| Compound | Space group | System | Theory | Remark | Result |
|---|---|---|---|---|---|
| wurtzite GaN | P63mc, #186 | B-vacancy pair (B_Ga–V_Ga), charge -3, C1 symmetry, local vibrational mode: the highest of 6 found about its light atoms, mainly a stretch of N-B | r2SCAN | the defect has a further local mode, which wasn't calculated; further local modes may be missing | share of the mode's kinetic energy (on the defect's B) 0.47; share of the mode's kinetic energy (on an N 1.51 Å from the defect's B) 0.45; angle of the motion from the c axis (for the defect's B) 69 degrees |
| 4H-SiC | - | P-C pair (P_Si–C_i), 4H polytype, charge +1, Cs symmetry, local vibrational mode: the 4th highest of 4, in a phonon gap | r2SCAN | the ground state's spin is unsure | share of the mode's kinetic energy (on a C 1.82 Å from the defect's P, the higher in share of 2 such) 0.03; share of the mode's kinetic energy (on a C 1.82 Å from the defect's P, the lower in share of 2 such) 0.03 |
| alpha-quartz SiO2 | P3221 | C on O's site next to interstitial Li, charge 0, C1 symmetry, local vibrational mode: the 2nd highest of 2 found about its light atoms, in a phonon gap | r2SCAN | further local modes may be missing; may lie within the host's longitudinal optical band | share of the mode's kinetic energy (on the defect's C) 0.68; share of the mode's kinetic energy (on a Si 1.82 Å from the defect's C) 0.08; share of the mode's kinetic energy (on a Si 1.86 Å from the defect's C) 0.08; share of the mode's kinetic energy (on a Si 1.83 Å from the defect's C) 0.07; angle of the motion from the c axis (for the defect's C) 51 degrees |
| diamond cubic Si | - | S-H pair (S_Si–H_i), charge +1, C3v symmetry, local vibrational mode: the highest of 2, mainly a stretch of Si-H | r2SCAN | - | share of the mode's kinetic energy (on the defect's H) 0.97; share of the mode's kinetic energy (on a Si 1.51 Å from the defect's H) 0.03; angle of the motion from a ⟨111⟩ direction (for the defect's H) 0 degrees |
| monoclinic HfO2 | P21/c | interstitial H, charge -1, C1 symmetry, local vibrational mode: the 2nd highest of 3 | r2SCAN | - | share of the mode's kinetic energy (on the defect's H) 0.97 |